Calculated properties

Mn3W3Si2 (R32, no. 155)
functional: hybrid DFT (HSE06)
remark: doubtful: a missing or small moment may come from starting with too little spin, or none
ΔH_mix relative to Mn3Si (Pm-3n) and W3Si (Pm-3n): 566.7 meV per atom